Computed values

K₂MgMnBr₆ (P2₁/c, No. 14) by r2SCAN+U+rVV10 => formation energy -1.7 eV/atom
U6Mn (I4/mcm) by r2SCAN => formation energy 0.1 eV/atom
Cu₆GaO₈Br (Fm3̄m, No. 225) by r2SCAN => formation energy -0.9 eV/atom
Cu2AgIn (Fm-3m) by r2SCAN => formation energy 0.0 eV/atom
PtP₂S₆ (R3, No. 146) by r2SCAN+rVV10 => formation energy -0.3 eV/atom
CaZn2In2 (I4/mmm) by r2SCAN => formation energy -0.3 eV/atom
MgNi₂Pt₉ (P4/mmm, No. 123) by r2SCAN => formation energy -0.3 eV/atom
Mg₂Rh₃O₈ (C2/m, No. 12) by r2SCAN => formation energy -1.5 eV/atom
Ca₈RhBi₂ (C2/m, No. 12) by r2SCAN => formation energy -0.5 eV/atom
LaGa₂Ge₂ (I4/mmm, No. 139) by r2SCAN => formation energy -0.4 eV/atom
La₂NpS₅ (Pnma, No. 62) by r2SCAN => formation energy -2.3 eV/atom
Y₂Ni₂Cu₃ (C2/m, No. 12) by r2SCAN => formation energy -0.2 eV/atom
SrHgF₆ (R3̄m, No. 166) by r2SCAN => formation energy -2.2 eV/atom
C₁₀H₁₂Br₄Cl₂CuN₂O (P1̄, No. 2) by r2SCAN+rVV10 => formation energy -0.3 eV/atom
BaSn2 (P63/mmc) by r2SCAN => formation energy -0.7 eV/atom
Sr₄CeTh₃P₈ (R3̄m, No. 166) by r2SCAN+rVV10 => formation energy -1.6 eV/atom
WCr₃ (P4/mmm, No. 123) by r2SCAN => formation energy 0.1 eV/atom
Mn2Co4Zn3 (P-3m1) by r2SCAN => formation energy 0.0 eV/atom
BaSr₂BiN (P4/mmm, No. 123) by r2SCAN+rVV10 => formation energy -1.1 eV/atom
Ni7AlSi2 (I4/mmm) by r2SCAN => formation energy -0.4 eV/atom
Sc₆PdSb₂ (P6̄2m, No. 189) by r2SCAN => formation energy -0.8 eV/atom
Ca₃Y₂Si₃O₁₂ (Ia3̄d, No. 230) by r2SCAN => formation energy -3.4 eV/atom
Sr₂Cu₄AsP₃ (P4̄m2, No. 115) by r2SCAN => formation energy -0.6 eV/atom
K₂SrGeCl₆ (R3, No. 146) by r2SCAN+rVV10 => formation energy -2.0 eV/atom
LaMgNi₂Ge₂ (P3̄m1, No. 164) by r2SCAN => formation energy -0.6 eV/atom
LaCeMo₂O₈ (I4̄, No. 82) by r2SCAN+U => formation energy -2.8 eV/atom
NiOBr (P4/nmm) by r2SCAN+U+rVV10 => formation energy -0.7 eV/atom
TmNi₂Si₂ (I4/mmm, No. 139) by r2SCAN => formation energy -0.9 eV/atom
LaPt₂Sb₂ (P4/nmm, No. 129) by r2SCAN => formation energy -1.0 eV/atom
Nd₃MoO₇ (P2₁2₁2₁, No. 19) by r2SCAN+U => formation energy -3.3 eV/atom
Ti2W3As4 (Cm) by r2SCAN => formation energy -0.4 eV/atom
ScPaTi₂O₈ (I4̄, No. 82) by r2SCAN => formation energy -3.6 eV/atom